Computed values

At the r²SCAN+rVV10 level, an N atom (in C6H19HfInN3O2; bonded to 2 C and Hf; one of 2 alike) of the adsorbed product of the step In-O-H* + Hf(NMe2)4 → In-O-Hf(NMe2)3* + HNMe2 (earlier: InMe3 binds at O-H and loses Me as CH4, then H2O replaces the grafted group's Me with OH, releasing CH4 (twice)) on silanol-terminated SiO₂ (α-cristobalite, (101) face) with 4.9 single ≡Si–OH sites per nm² (surface coverage 0.61 nm⁻²) (remark: the product may have lower forms) shows a bond length N-C of 1.45 Å, a bond length N-Hf of 2.00 Å and a height above the adsorbate-free surface's top heavy atom of 2.2 Å.
At the r²SCAN+rVV10 level, La–Sc co-doped polar o-phase HfO₂ (Pca2_1) with La on 3.12% and Sc on 3.12% of cation sites, compensated by vacancies on 1.56% of O sites (mechanically free, single SQS configuration Hf₃₀LaScO₆₃, uniform polarization flip, spacer layers turn polar and polar layers turn into spacers) (remark: this method missed its lab check; another path to the same state is lower; real films switch at far lower fields) shows an intrinsic coercive field from the path's steepest slope (forward) of 17.5 MV/cm and an intrinsic coercive field from the path's steepest slope (backward) of 15.4 MV/cm.
At the DFT (LDA) level, Yb-doped polar orthorhombic ZrO₂ (Pca2₁) with Yb on 12.5% of cation sites and charge-compensating vacancies on 3.12% of O sites (0 GPa, Zr₂₈Yb₄O₆₂ quasirandom supercell, single configuration, single domain, 1-axis on the long axis, 3-axis on the polarization vector as defined from cubic fluorite) (remark: not checked against measurements; the polar phase is strongly distorted; functionals disagree widely; the atoms moved further after the cell was relaxed, which leaves some stress) shows a piezoelectric constant e33 of 0.61 C/m².
According to DFT (PBEsol), a single W adatom on the Mo(110) surface (remark: the same calculation in r2SCAN+rVV10 missed its lab check on barriers) has a hopping diffusion barrier in the easiest direction of 0.712 eV.